{"compound": "SiMe3(NHSiMe3) adsorbed on TiN(111), with a full layer of O in the places of the next N", "system": "non-dissociative adsorption, θ = 0.68 nm⁻²", "method": "vdW-DF2", "remark": "an idealized termination; a bond of the surface opens", "closest bonding distance of adsorbate N to surface Ti [Å]": 2.21}